- trigonal LiInAl2Cl8 in P-3m1: r2SCAN+rVV10 shifted to the HSE06 gap RI at 589 nm (polarization ⊥ c) 1.70, nc(589 nm) 1.73
- trigonal RbCdScCl6 in P-31c: r2SCAN+rVV10 occupied Cl 3p band center relative to the valence band maximum -1.22 eV